Mg2Zn3Se4Te (space group R3m, No. 160) by r2SCAN (remark: without LO-TO splitting) → highest Γ-point phonon frequency 339 cm^-1
Sr2Zn3 (space group Immm, No. 71) by PBEsol → longitudinal sound velocity vl (polycrystalline) 3.304 km s⁻¹, polycrystalline transverse sound velocity 1.821 km s⁻¹, Debye temperature (elastic) 206.1 K